Computed values

At the r²SCAN ΔSCF on r²SCAN+rVV10 geometries level, a surface N atom (bonded to 3 Ta, and to W of the adsorbate; 0.7 Å above the adsorbate-free surface's top heavy atom) beside intact adsorbed W(NtBu)2(NMe2)2 on clean c-TaN(100) with a distorted structure (coverage 0.65 per nm²) (remark: its lab check passed, but had no case like this; the thin slab distorts; the surface is metastable, as it has a lower form; the slab is probably too thin, so it may be 0.4 eV off; at best metastable, as a reacted form is lower; a bond of the surface opens) shows a BE(N 1s) relative to the Fermi edge with single-line experimental calibration of 397.00 eV, a N 1s relative binding energy (substrate line set to zero) of -1.43 eV, a N 1s CLS in the initial-state approximation, relative to the substrate peak of -1.53 eV and a final-state (screening) contribution to the N 1s binding energy shift from the substrate line of 0.10 eV. According to r²SCAN molecular dynamics, one impact of a neutral 50 eV Ar atom on adsorbate-free buckled-dimer Ge(100)-p(2×2) surface (incident along the normal, on a line that passes 0.78 Å from Ge 3.0 Å below the top and 1.28 Å from Ge 4.4 Å below the top, slab at 0 K, depths below the host's highest atom, negative above it) (remark: one trajectory, not a mean) has a projectile–nearest-atom separation at 0.8 fs of 3.88 Å, a projectile–nearest-atom separation at 5 fs of 3.54 Å, a projectile–nearest-atom separation at 9.2 fs of 3.28 Å, a projectile–nearest-atom separation at 13.4 fs of 2.80 Å, a projectile–nearest-atom separation at 17.6 fs of 2.40 Å and a projectile–nearest-atom separation at 22 fs of 2.13 Å. According to r²SCAN ΔSCF on r²SCAN+rVV10 geometries, a surface Ga atom (bonded to 3 As, and to F of the adsorbate; 0.2 Å below the adsorbate-free surface's top heavy atom) beside reacted XeF2 (split into Xe (with no bond to the surface), F (on Ga) and F (on As)) on clean GaAs(110) slab (coverage 0.74 per nm²) (remark: its lab check passed, but had no case like this; other products may be lower) has a Ga 2p3/2 relative binding energy (substrate line set to zero) of -0.04 eV, a Ga 2p3/2 CLS in the initial-state approximation, relative to the substrate peak of -0.60 eV and a final-state (screening) contribution to the Ga 2p3/2 binding energy shift from the substrate line of 0.56 eV. According to PBEsol ΔSCF on r²SCAN+rVV10 geometries, a Hf atom (bonded to 4 I, and to 2 O of the surface) of intact adsorbed HfI4 on hydroxylated ($\bar{1}$11) face of monoclinic-phase ZrO$_{2}$ bearing 4.5 bridging OH groups per square nanometer (coverage 0.75 per nm²) (remark: its lab check passed, but had no case like this; its calibration, in a metal, may not carry over; a bond of the surface opens; less sure for a transition metal in a compound) has a Hf 4f7/2 BE (vs. E$_{vac}$ of the adsorbate-free surface, one-point calibration to experiment) of 20.97 eV. At the HSE06 on r²SCAN geometries level, an O atom (bonded to 1 In and 3 Zn at 1.93 to 2.23 Å) in amorphous In-Zn oxide (In:Zn = 1:2) (defect-free, quenched sample 4) (remark: such values missed their lab check; a learned potential made the glass) shows an oxygen-17 quadrupolar coupling C_Q of 2.71 MHz. According to harmonic transition-state theory on RPBE//rev-vdW-DF2, Ti(CH$_{3}$)Cl$_{3}$* + H* → Ti(CH$_{3}$)Cl$_{2}$* + HCl* on TiN(100) (N/Ti termination) (remark: freeing the products takes more than this barrier; the path's real top is probably higher; only an estimate, as no saddle converged; a reactant or product has no intact minimum) has a base-10 logarithm of the per-site forward rate constant in s⁻¹ at 200 °C and unit coverages of -5.3, a base-10 logarithm of the per-site forward rate constant in s⁻¹ at 300 °C and unit coverages of -1.6 and a base-10 logarithm of the per-site forward rate constant in s⁻¹ at 400 °C and unit coverages of 0.9. According to rev-vdW-DF2, gaseous Ti(C10H24N2P)2(NMe2)2 (C10H24N2P has SMILES CN(C)P(=[N-])(C(C)(C)C)C(C)(C)C) (from the crystal with space group P21/c, 4 formula units per primitive cell) has a dipole moment of 3.15 D and a mean Ti–N bond distance of 1.908 Å. At the RPBE level, migration of Al atoms along the symmetric Σ7 [$\bar{1}$11] tilt grain boundary on the (321) plane in fcc Cu (remark: the same calculation in r2SCAN missed its lab check) shows a substitutional aluminum energy relative to the most stable aluminum state there of 0.00 eV, an energy of the Al–vacancy complex on Cu sites above the most stable Al configuration there of 0.27 eV and an energy difference between the Al interstitial or interstitialcy and the most stable state of Al there of 0.46 eV. At the HSE06 level, Al on Si's site near the interface of SiO2 on Si3N4 (1.1 Å into the amorphous SiO2 from interface 2, at a site bonded to 1 N + 3 O) (remark: one site in one model) shows a net spin moment, q = 0 of 1 μ_B, a distance from the Al atom to its nearest bonded neighbor, O, in the 0 charge state of 1.714 Å, an atomic charge of Al in the intrinsic atomic orbital basis, charge state 0 of 1.33 e and a maximum on-site spin moment from Hirshfeld partitioning, on N, charge state 0 of 0.60 μ_B. According to r2SCAN, Zr diffusion by exchange with a vacancy in NbAl$_{3}$ (niobium trialuminide) (I4/mmm) (on Al's site, paired with a vacancy of Al) (remark: not checked against measurements; activation energies built on it missed their lab check) has an activation energy for migration within the (001) plane of 1.47 eV, an upper bound on the barrier to 3D long-range migration, E$_{m}$ of 1.94 eV and a peak energy of the highest impurity–vacancy exchange step, measured from the most strongly bound impurity–vacancy pair of 1.47 eV. At the r2SCAN level, an In atom (bonded to 5 O at 2.04 to 2.18 Å) in a-InZnO (In:Zn = 5:1) (defect-free, quenched sample 5) (remark: such values missed their lab check, which had only other elements; a learned potential made the glass) shows a ¹¹⁵In nuclear quadrupole coupling constant (C_Q) of 167 MHz and an electric field gradient asymmetry parameter of 0.53. At the HSE06 level, Sn on B's site beside O on N's site in free-standing monolayer h-BN (remark: such sites, shapes and spins missed their lab check) shows a Bader charge on Sn (q = -1) of 0.57 e, a shortest O–B interatomic distance at charge -1 of 1.38 Å and a Bader charge on O (q = -1) of -1.65 e. According to TASK, N on Si's site near the interface of SiO2 on Si0.75Ge0.25(001) strained to Si (2.4 Å into the Si0.75Ge0.25 from interface 1) (remark: one site in one model; includes a wider rearrangement of the stack; the same calculation in HSE06 missed its lab check) has a (0/-1) charge transition level above the VBM of Si$_{0.75}$Ge$_{0.25}$ of 0.54 eV. According to ωB97X-D3(BJ), gaseous Ru(CO)3(NCMe)⁻ (doublet, rearranged, anion of: (acetonitrile)tricarbonylruthenium) has a Hirshfeld charge on Ru of 0.13 e and a Hirshfeld N$_{α}$ − N$_{β}$ for the Ru atom of 0.27. According to r2SCAN, an O atom (bonded to 2 In and 2 Zn at 1.98 to 2.27 Å) in amorphous In-Zn oxide (In:Zn = 1:1) (defect-free, quenched sample 5) (remark: such values missed their lab check; a learned potential made the glass) has an oxygen-17 quadrupolar coupling C_Q of -2.01 MHz and an electric field gradient asymmetry parameter of 0.87. At the ωB97M-V//ωB97X-D3(BJ) level, gaseous Te(NHMe)(NEtMe) (name: (ethylmethylamido)(methylamido)tellurium) shows a Te(5p) character of the attached electron's orbital at the anion's equilibrium geometry of 49 %, a N(2p) character of the attached electron's orbital at the anion's equilibrium geometry of 36 %, a H(1s) character of the attached electron's orbital at the anion's equilibrium geometry of 5 %, an excess-electron MO fraction outside the free atoms' occupied AO shells (optimized anion) of 4 % and an rms radius of the added electron's orbital at the anion equilibrium geometry of 2.2 Å. At the r2SCAN level, a Ga atom (bonded to 4 O; 3.60 Å from the defect) at an O vacancy holding one H (charge +1; as H on metal; the missing O was bonded to 2 Ga and 1 Zn; nearest metals Ga at 1.8 Å, Zn at 2.0 Å, Ga at 3.1 Å, Ga at 3.5 Å and Zn at 3.6 Å) in a-GaZnO (Ga:Zn = 1:1) (remark: such values missed their lab check; a learned potential made the glass) shows a ⁷¹Ga NMR quadrupolar coupling parameter C_Q of 26.1 MHz and an electric field gradient asymmetry parameter of 0.32. According to r²SCAN+rVV10, one Sr adatom on unsupported monolayer 1H-MoS$_{2}$ with both S sites of one vertical column occupied by O (where it lands, in a periodic sheet of 81 atoms) (remark: the spin state depends on the k-mesh) has an ε$_{HOMO}$ relative to E$_{vac}$ on the atom's side of -3.42 eV and a LUMO energy referenced to vacuum at the atom-bearing face of -3.19 eV. According to HSE06, the Hg$_{Ga}$ defect in GaN (gallium(III) nitride) (charge 0, spin 1/2, about Cs symmetry, nucleus: Ga with 4 N at 1.94 to 1.95 Å, 1.95 Å from the atom with the most spin) (remark: the isotropic part lacks core polarization) has an A$_{iso}$(⁶⁹Ga) of -79.6 MHz and an anisotropic part (A∥ − a$_{iso}$)/2 of the ⁶⁹Ga hyperfine interaction of 2.07 MHz. At the r²SCAN+rVV10 level, the As$_{Te}$ defect in CdTe (cadmium(II) telluride) shows a no. of unpaired electrons for defect charge 0 of 1 and a no. of unpaired electrons for defect charge -1 of 0.0. According to r2SCAN, an O atom (bonded to 2 In and 1 Zn; 3.15 Å from the defect) at an O vacancy holding one H (charge -1; as H on metal; the missing O was bonded to 2 In and 2 Zn; nearest metals Zn at 1.7 Å, In at 1.9 Å, Zn at 2.2 Å, In at 2.4 Å and Zn at 3.3 Å) in amorphous In-Ga-Zn oxide (In:Ga:Zn = 3:1:1) (remark: such values missed their lab check; a learned potential made the glass; it may ionize in a larger cell; metals trap two of the electrons, and in HSE06 such forms are almost never as stable as charge +1) has an oxygen-17 quadrupolar coupling C_Q of 4.61 MHz and an electric field gradient asymmetry parameter of 0.28. According to optB88-vdW//rev-vdW-DF2, Cl loss from adsorbed Al(CH$_{3}$)$_{2}$Cl to give Al(CH$_{3}$)$_{2}$* and Cl* on the Al/Sc termination of Al$_{3}$Sc(111) after preadsorption of 7.7 Br atoms nm⁻² (1.16 nm² cell) (remark: the same calculation in rev-vdW-DF2 missed its lab check on clean surfaces' barriers; the saddle has no imaginary mode on a rigid slab; any barrier to entering the layer is left out; the saddle is mainly another motion than the bond's breaking) has an E$_{TS}$ relative to the gas-phase reactant of 0.40 eV. At the LAK on r²SCAN geometries level, tellurium-doped diamond (Fd-3m, 3.12% of C sites substituted, 5.5×10²¹ cm⁻³) (periodic array of neutral dopants, at the undoped r2SCAN lattice, site symmetry 3m, no spin-orbit coupling) (remark: not checked against measurements; another form is close in energy, and other methods may prefer it; its carriers are neither clearly free nor bound) shows a calculated mean position of the Te p gap level above E$_{VBM}$ of 3.92 eV, a calculated Te p in-gap band minimum above the valence-band edge of 3.64 eV, a calculated upper edge of the Te-p gap band vs. VBM of 4.14 eV, an occupied fraction of the Te p-like level inside the energy gap of 98 % and a Te character of the Te p-like in-gap state of 36 %. According to r²SCAN on HSE06 geometries, the Tc$_{Al}$ defect in AlN (aluminium nitride) (charge -2, spin 2, about Cs symmetry, nucleus: N with 3 Al at 1.81 to 1.82 Å and 1 Tc at 2.28 Å, 2.28 Å from the atom with the most spin, mean of 2 alike) (remark: in a test radical the isotropic part was over 25% off the all-electron value) has an isotropic ¹⁴N hfcc of 5.00 MHz and a ¹⁴N anisotropic hyperfine constant b (A∥ = a + 2b) of -0.47 MHz. At the HSE06 on r²SCAN geometries level, cleavage on the (100) plane of InP (indium(III) phosphide) (F$\bar{4}$3m) (with a stepped cut in a cell of 5.91 × 5.91 Å) (remark: not checked against measurements; the clean faces are a reconstruction, which may need heat to form; may depend on the slab's thickness) shows a relaxed W$_{sep}$ (two-surface total, lowest-energy r2SCAN geometry found) of 1.859 J m⁻². According to ωB97M-V/C-PCM//B3LYP-D4, the NH$_{3}$-assisted Si-N hydrolysis step in aqueous etching of SiCN (modeled by the Si(CH$_{3}$)$_{3}$-NHSiH$_{3}$ cluster) (3 further explicit waters, etchant at 1 mol/L, associative path) (remark: this method missed its lab check; ωB97M-V's Si-N barriers are far below those from measured etch rates) has a Δ‡G at 25 °C (greatest increase from the reactants or any preceding local minimum) of 127.2 kJ mol⁻¹ and a log10 k (Eyring, per bond, k in s⁻¹, 25 °C, 1 M etchant) of -9.5. According to r²SCAN-D4//ωB97X-D3(BJ), the gas-phase abstraction Ti(CH3)Cl3 + O → Ti(CH2)Cl3 + OH (remark: the same calculation in ωB97M-V missed its lab check on transition metals' reaction enthalpies) has a ΔH$_{rxn}$ at 298 K of -36.9 kJ mol⁻¹. At the ωB97M-V/SMD//B3LYP-D4 level, the first TS of the aqueous Ti(OH)$_{3}$-OTi(OH)$_{3}$ + HBr reaction (Ti-O bond breaking, cluster model of TiO$_{2}$) (3 further explicit waters, etchant at 1 mol/L, its parts already together, a path on which the metal first binds the new group; at this point: Ti-Br forms) shows a Ti–O(leaving group) Wiberg bond index of 0.70, an IAO partial charge of the central Ti of 1.52 e, a partial charge on the leaving oxygen from intrinsic atomic orbital analysis of -0.78 e and a WBI of the forming Ti–Br bond of 0.15. At the rev-vdW-DF2//r²SCAN+rVV10 level, the reaction Hf* + 4 F* + 2 CH3COOH(g) → Hf vacancy + HfF2(CH3COO)2(g) + 2 HF(g) at a top Hf atom (originally bonded to 6 F; already out on the surface, 6.3 Å from its lattice site) on m-HfO$_{2}$($\bar{1}$11) fluorinated to 18.3 F per nm² (in a rebuilt form of the surface, 1.31 nm² cell) (remark: r2SCAN+rVV10 missed its lab check on which materials etch; the surface has many rebuilt forms, and lower ones may exist; the surface is metastable, as it has a lower form) shows an overall ΔE per removed atom of 2.24 eV. At the LAK ΔSCF on r²SCAN geometries level, an In atom (neighbours O at 2.06, 2.08, 2.10, 2.18 and 2.30 Å; nearest metal Zn at 3.04 Å) in a-InZnO (In:Zn = 1:3) (defect-free, quenched sample 5) (remark: not checked against measurements; a learned potential made the glass) shows an indium 3d core-level binding energy minus its mean value in the film without defects of -0.01 eV. At the level of a mean-field microkinetic model on rev-vdW-DF2 (worse than guessing on published processes), thermal ALD of Ru on Ru(10-11) from Ru(Me-amd)2(CO)2, then NH3 (doses: 10 Pa for 2 s then 100 Pa for 10 s, with 5 s purges, Me-amd: N,N'-dimethylacetamidinate) (remark: this model missed its lab check; the precursor already loosens a ligand as it lands; the model has no sink for the precursor's carbon, so any that stays limits growth; self-limited growth) shows a net areal density of Ru atoms added per cycle at 400 °C of 2.3 atoms/nm². According to RPBE on r²SCAN geometries, Os diffusion by exchange with a vacancy in Al3 Ni2 (P$\bar{3}$m1) (on Al's site, paired with a vacancy of Al) (remark: not checked against measurements; activation energies built on it missed their lab check) has an activation energy for migration within the (001) plane of 1.34 eV, an upper bound on the barrier to 3D long-range migration, E$_{m}$ of 1.43 eV and a peak energy of the highest impurity–vacancy exchange step, measured from the most strongly bound impurity–vacancy pair of 1.34 eV.